Calculated properties

At the r2SCAN+rVV10 level, a Si atom (in C3H7Cl2Si; bonded to C and 2 Cl, and to O of the surface) of reacted Si(nPr)Cl3 (split into C3H7Cl2Si (on O) and Cl (on Mo)) on Mo(110), with half a layer of O in threefold hollows (2×1) (coverage 0.89 per nm²) (remark: other products may be lower) shows a Si-C bond distance of 1.85 Å, a min. Si-Cl bond distance of 2.04 Å, a largest bonded Si–Cl distance of 2.06 Å, a length of the Si-O bond to the substrate of 1.66 Å and a z coordinate relative to the highest non-hydrogen atom of the slab without adsorbate of 1.9 Å.
At the r2SCAN+rVV10 level, a Si atom (in C3H9Si; bonded to 3 C, and to Ge of the surface) of the adsorbed product of the step SiMe3(NMe2) → SiMe3* + NMe2* on bare Ge(100) in the p(2×2) buckled-dimer reconstruction (adsorbed at a surface density of 0.78 × 10¹⁴ per cm²) (remark: the product may have lower forms) shows a Si-C bond distance of 1.87 Å, a length of the Si-Ge bond to the substrate of 2.39 Å and a z coordinate relative to the highest non-hydrogen atom of the slab without adsorbate of 1.8 Å.
According to r2SCAN+rVV10, a Si atom (in C2H6Si; bonded to 2 C, and to 3 Cu of the surface) of the adsorbed product of the step SiMe3* → SiMe2* + Me* (earlier: SiMe3(NMe2) dissociates at its bond to NMe2) on adsorbate-free Cu(111) (adsorbed at a surface density of 1.14 × 10¹⁴ per cm²) (remark: the product may have lower forms) has a Si-C bond distance of 1.89 Å, a shortest Si(adsorbate)–Cu(surface) bond length of 2.29 Å, a maximum bond length r_max(Si–Cu_surf) of 2.74 Å and a z coordinate relative to the highest non-hydrogen atom of the slab without adsorbate of 1.9 Å.
According to r²SCAN, Si on C's site next to vanadium (V, which isn't a vacancy) on Si's site in 4H-SiC (space group P63mc) (4H polytype, charge +2, Cs symmetry) has a minimum Si-C bond distance at the defect site of 1.766 Å and a net spin magnetic moment of 1 μB.
At the r2SCAN+rVV10 level, a Si atom (in C3H9Si; bonded to 3 C, and to N of the surface) of the adsorbed product of the step N-H* + SiMe3Cl → N-SiMe3* + HCl on β-Si₃N₄ (0001) with surface densities of 6.0 nm⁻² for NH₂ and 6.0 nm⁻² for NH (adsorbed at a surface density of 0.67 × 10¹⁴ per cm²) (remark: the product may have lower forms) shows a Si-C bond distance of 1.87 Å, a length of the Si-N bond to the substrate of 1.72 Å and a z coordinate relative to the highest non-hydrogen atom of the slab without adsorbate of 1.7 Å.
According to r2SCAN+rVV10, a Si atom (in C2H6ClSi; bonded to 2 C and Cl, and to O of the surface) of reacted SiMe2Cl2 (split into C2H6ClSi (on O and Ru) and Cl (on Ru)) on (2×2)-O_hcp/Ru(0001) at θ_O = 0.25 (adsorbed at a surface density of 0.99 × 10¹⁴ per cm²) (remark: other products may be lower) has a Si-C bond distance of 1.84 Å, a Si-Cl bond distance of 2.14 Å, a length of the Si-O bond to the substrate of 1.62 Å and a z coordinate relative to the highest non-hydrogen atom of the slab without adsorbate of 1.9 Å.